Calculated properties

crystal & space group & case & functional & remark & result \\
\hline
Mn_4 on clean Ta-terminated θ-TaN(0001) & - & adsorbed without reacting with the surface & RPBE & the same calculation in r2SCAN+rVV10 missed its lab check & ΔE(upright or heaped − flat-lying) 1.31 eV \\
silicon (Si) & Fd-3m, no. 227 & Zr interstitial at the 30° Shockley partial dislocation, Burgers vector 1/6⟨112⟩, line along ⟨110⟩, glide plane (111), core structure: glide set, with its core atoms paired along the line, one defect per 15.4 Å of line & r2SCAN meta-GGA & not checked against measurements & Fermi level above the bulk VBM at which the defect at the core changes between charge states +1 and 0 0.44 eV; ε(+1/0) − E$_{VBM}$ in the bulk 0.64 eV; ε(0/-1) − E$_{VBM}$ in the bulk 0.70 eV \\
bare Cu2O(111) & - & S atom (in CH3O3S; bonded to 3 O and C; accepting an H bond from O) of reacted MeSO3H (split into CH3O3S (on Cu) and H (on O)), coverage 0.81 per nm² & PBEsol ΔSCF on r2SCAN+rVV10 geometries & not checked against measurements; another termination may be more stable; the surface is metastable, as it has a lower form; includes a rearrangement of the slab; other products may be lower; less sure, as electrons probably drifted into a level that the hole pulls down & S 2p3/2 core-level shift (CLS) referenced to S with 3 O and one C as bonded neighbors in the free methanesulfonic acid molecule -1.66 eV \\
MgZnO2 (Pmc21) with Nb on 3.12% of the Mg sites (6.6×10²⁰ cm⁻³) & - & ordered alloy, periodic array of neutral dopants, at the undoped r2SCAN lattice, no spin-orbit coupling & TASK on r2SCAN geometries & not checked against measurements & doped-to-undoped band velocity ratio at the Fermi surface, corrected for supercell band folding 0.99; spectral weight retained by the unfolded band at E$_{F}$ 97 %; Nb band character at E$_{F}$ 1.7 %; pre-doping band weight on the replaced atom at E$_{F}$ 0.3 % \\
hafnium carbide (HfC) & Fm-3m, no. 225 & vacancy-mediated platinum diffusion, substitutional on the C site, paired with a C vacancy, chemical potentials limited by the elemental phases or spontaneous vacancy formation, competing compounds neglected & r2SCAN meta-GGA & this method missed its lab check; diffusion in real samples may be far faster & Hf-rich activation energy for diffusion via equilibrium vacancies 3.88 eV; C-rich activation energy for diffusion via equilibrium vacancies 5.32 eV \\
monoclinic hafnium oxide & - & titanium–zirconium complex (Ti$_\text{Hf}$–Zr$_\text{Hf}$), charge +1, spin 1/2, about C1 symmetry, nucleus: Hf with 7 O at 2.03 to 2.27 Å, 2.27 Å from the atom with the most spin & DD-PBE0 on HSE06 geometries & - & N↑ − N↓ in the atom's Voronoi cell -0.010 electrons \\
amorphous 1:3:6 indium-gallium-zinc oxide & - & O atom (bonded to 2 Ga and 1 Zn; 3.94 Å from the defect) at an O vacancy (charge 0; the missing O was bonded to 1 In, 1 Ga and 2 Zn; nearest metals Zn at 1.6 Å, Zn at 1.7 Å, In at 2.2 Å, Ga at 2.4 Å and Zn at 2.8 Å) & r2SCAN meta-GGA & such values missed their lab check; a learned potential made the glass & ¹⁷O quadrupole coupling constant (C_Q) 4.51 MHz; asymmetry parameter of the nuclear quadrupole interaction 0.81 \\
H$_{2}$SO$_{4}$ attack on an In(OH)$_{2}$(H$_{2}$O)-AsH$_{2}$ cluster representing InAs with In–As bond rupture in aqueous medium & - & via initial addition of the incoming ligand to the metal, 1 M etchant as a preformed complex, 3 added explicit waters & ωB97M-V/SMD//B3LYP-D4 & this method missed its lab check; the vibrations don't confirm a saddle; includes the metal's uptake of water; the metal may hold too few waters & relative Gibbs energy of TS1 (In-O formation, 25 °C, separated reactants taken as zero) -71.8 kJ/mol \\
polar orthorhombic Hf$_{0.5}$Zr$_{0.5}$O$_{2}$(001) thin film (space group Pca2_1) with silicon-terminated CoSi$_{2}$(001) top and bottom electrodes shorted together & - & 8 cation planes thick, ordered alloy, fluorite-type CoSi2 strained to fit the film, abrupt single-domain model, polarization counted from cubic fluorite, with 1/2 O removed for each outermost cation at its top interface, at the bottom electrode & PBEsol with a finer k-mesh on r2SCAN+rVV10 geometries & the same calculation in r2SCAN+rVV10 missed its lab check; the electrode is strained by up to 5.1%; includes any change in the interface's bonding & electron barrier change ΔΦ$_{n}$ upon polarization switching (away from the electrode minus toward it) -0.13 eV \\
4H-silicon carbide & - & silicon–fluorine complex (Si$_\text{C}$–F$_\text{i}$), ground-state configuration in each charge state & HSE06 hybrid DFT & not checked against measurements & variation in defect formation energy with Fermi level at the top of the valence band, charge state +3, isotropic volume change of -1.5% 382 meV; variation in defect formation energy with Fermi level at the top of the valence band, charge state +3, isotropic volume change of +1.5% -375 meV; strain-induced shift in formation energy under -2% in-plane biaxial strain on (001), q = +3, E$_{F}$ = E$_{VBM}$ 1534 meV; strain-induced shift in formation energy under +2% in-plane biaxial strain on (001), q = +3, E$_{F}$ = E$_{VBM}$ -994 meV; ΔE$_{form}$ (-1% strain, uniaxial stress ∥ [100], q = +3, E$_{F}$ at VBM, most stable orientation) 424 meV; ΔE$_{form}$ (+1% strain, uniaxial stress ∥ [100], q = +3, E$_{F}$ at VBM, most stable orientation) -170 meV \\
one Re atom on free-standing graphene with a 555-777 divacancy & - & adatom at its adsorption site, supercell with 70 sheet atoms & r2SCAN+rVV10 & - & work function on the adatom side of the sheet 4.29 eV \\
amorphous indium zinc oxide with an atomic In:Zn ratio of 2:1 & - & In atom (bonded to 5 O; to 6 O without the defect; 2.06 Å from the defect) at an O vacancy (charge 0; the missing O was bonded to 3 In; nearest metals In at 1.6 Å, In at 2.0 Å, In at 2.1 Å, Zn at 3.6 Å and Zn at 3.6 Å) & HSE06 on r2SCAN geometries & such values missed their lab check, which had only other elements; a learned potential made the glass & ¹¹⁵In quadrupolar coupling constant C_Q -202 MHz \\
Si(CH$_{3}$)$_{4}$ + PH$_{3}$ → CH$_{3}$Si(CH$_{3}$)$_{2}$PH$_{2}$ + CH$_{4}$ (gas-phase protonolysis) & - & - & ωB97X-D3(BJ) & - & interatomic distance R(Si-P) of the newly created bond in the first product 2.25 Å; first-product Mayer bond order for the newly created Si–P bond 1.04; Hirshfeld charge q(Si) in the first product 0.33 e; H-C distance (new bond, second product) 1.10 Å; MBO of the newly formed H–C bond in product 2 1.00 \\
conversion of H$_{2}$O$_{2}$ and GeF$_{2}$(OH)(GeH$_{3}$) to H$_{2}$O and GeF$_{2}$(OH)(OGeH$_{3}$) in an aqueous medium & - & solutes in molecular (undissociated) form, 1 M in pure water, implicit solvation only & LC-ωPBE-D3(BJ)/SMD//B3LYP-D4 & checked against only a few measurements & ΔG$_{rxn}$ at 25 °C -341.2 kJ/mol \\
LaF$_{3}$ (0001) surface & - & ligand transfer F* + TiCl4 → Cl* + TiFCl3, which hands Cl to a top La atom (originally bonded to 9 F; already with 2 Cl in place of as many F), cell area 1.33 nm² & HSE06-D3(BJ)//r2SCAN+rVV10 & r2SCAN+rVV10 missed its lab check on barriers; a higher saddle may lie on the way; other bonds change too & E$_{a}$ from the adsorbed state 0.26 eV; saddle-point energy relative to the separated reactants -1.15 eV; activation energy of the reverse reaction, measured from the adsorbed products 0.67 eV; overall activation energy with desorption included, taken as the largest climb from any state to a later one 1.48 eV \\
silicon carbodiimide nitride (Si$_{2}$CN$_{4}$) & Aea2, no. 41 & nitrogen-site selenium (Se$_\text{N}$), at the 8b Wyckoff position with 1 C nearest neighbours, average distance 1.21 Å & DD-RSH-CAM & this method missed its lab check on levels & ZPL position for electron capture by a center of charge +1 3.95 eV; relaxation energy E$_{rel}$ (electron capture, initial charge +1) 1.68 eV; mean phonon energy E$_{ph}$ for capture of an electron by the +1 charge state 115 meV; classical CC-diagram barrier to nonradiative electron trapping by a defect of charge +1 0.76 eV; E$_{em}$ (radiative e⁻ capture, initial charge +1) 2.26 eV; emission FWHM at 300 K for electron capture in charge state +1 1.05 eV \\
gas-phase dissociation LaH(tBu)2 → LaH(tBu) + tBu & - & - & PBE0-D3(BJ)//ωB97X-D3(BJ) & not checked against measurements & bond dissociation energy (BDE) at 0 K 2.31 eV \\
Rh(111) + 16.1 S/nm² (adsorbed on the bare surface) & - & reaction H2S(g) → S(surface) + H2(g), cell area 0.75 nm² & rev-vdW-DF2//r2SCAN+rVV10 & r2SCAN+rVV10 missed its lab check; a rebuilt layer, which a real surface needn't reach; r2SCAN+rVV10's magnetism here may be an artefact & mean reaction energy between zero coverage and this coverage -1.20 eV \\
bromine-doped ZnTe (F-43m) with a dopant concentration of 5.6×10²⁰ atoms/cm³ (3.12% of the tellurium replaced) & - & periodic doping, neutral charge state, lattice vectors held at pristine r2SCAN+rVV10 values, SOC off & r2SCAN meta-GGA & the same calculation in HSE06 missed its lab check & calculated bandgap shift of the undoped host with the same number of added electrons and a uniform compensating background -0.008 eV \\
bare Pd(111) slab & - & F atom (bonded to 3 Pd of the surface; one of 2 alike) of reacted ClF3 (split into Cl (on Pd) and 3 × F (on Pd)), surface concentration Γ = 0.95 nm⁻² & RPBE ΔSCF on r2SCAN+rVV10 geometries & not checked against measurements; other products may be lower & ΔE$_{B}$(F 1s) + Φ(adsorbate-free surface), relative to the average over 3 F bonded to Cl in gaseous ClF$_{3}$ -5.98 eV \\
aqueous cleavage of the Si-O bond of Si(OH)2-O in the ring Si(OH)2O(SiH2O)3 (a cluster model of SiO2) by HF2⁻ with NH4⁺ & - & reactants plus 3 explicit H2O, preformed etchant complex conc. 1 M, associative mechanism & ωB97M-V/SMD//B3LYP-D4 & this method missed its lab check & electronic energy of the post-reaction complex with respect to the separated reactants -58.7 kJ/mol \\
clean copper (111) surface & - & reaction Si2H6 → SiH3* + SiH3* (dissociative adsorption), surface supercell of 0.88 nm² & r2SCAN+rVV10 & - & ΔE$_{ZPE}$ of adsorption, prior to reaction -0.04 eV; zero-point energy correction to the reaction energy from the separated reactants to the product -0.07 eV \\
pristine β-Si$_{3}$N$_{4}$(0001) & - & C atom (in C5H5; bonded to H and 2 C, and to Si of the surface) of reacted MgCp2 (split into C5H5Mg (on N and Si) and C5H5 (on Si)), surface concentration Γ = 0.67 nm⁻² & r2SCAN ΔSCF on r2SCAN+rVV10 geometries & not checked against measurements; the surface is metastable, as it has a lower form; other products may be lower & shift in carbon 1s binding energy from that of carbon bonded to H, 2 C and Mg in gaseous bis(cyclopentadienyl)magnesium -0.47 eV; initial-state term of the C 1s core-level shift versus C with H, 2 C and Mg neighbours in MgCp2 vapour 0.72 eV; final-state component of the C 1s core-level shift (CLS) vs. C bonded to H, 2 C and Mg in gas-phase magnesocene -1.19 eV \\
clean Ni(111) slab & - & etch step CH3Cl(g) → CH3 (on 3 Ni) + Cl (on 3 Ni) (CH3Cl breaking its C-Cl bond), cell area 0.83 nm² & RPBE//r2SCAN+rVV10 & not checked against measurements & reactant adsorption energy before reaction (negative means binding) 0.18 eV; ΔE$_{rxn}$ (separated reactants → product) -0.82 eV \\